Simulation summary

1. tetragonal strontium ruthenium tin oxide (Sr2RuSnO6) in I4/m: MACE-MPA-0 (machine-learned potential) (remark: not the ground state) lowest optical phonon frequency at Γ (imaginary shown as negative) -70.83 cm-1